Simulation summary

We ran Stillinger-Weber (force field) on Zn4Se2STe (No. 121) and found that its Debye characteristic temperature from elastic data is 297.4 K.